DFT results

With HSE06 + SOC, we obtain for p-type transport in TiRuRhGa [F-43m, cubic] a highest power factor over relaxation time (with a coefficient of at least 100 microvolt per K, 600 K) of 17 ×10¹⁰ W/(m K² s) and a highest power factor over relaxation time (with a coefficient of at least 100 microvolt per K, 900 K) of 29 ×10¹⁰ W/(m K² s).
Calculations on mobile electrons in SnAs4Se7 [P-3m1, trigonal] with HSE06 + SOC yield a highest power factor over relaxation time (with a coefficient of at least 100 microvolt per K, 300 K) of 2.2 ×10¹⁰ W/(m K² s).